r²SCAN gives In2Si2O5 (space group Fm-3m, #225) a net spin moment of 0.00 μ_B/atom.
r²SCAN gives Fe3Al3Si2 (space group P1, #1) a net spin moment of 0.00 μ_B/atom.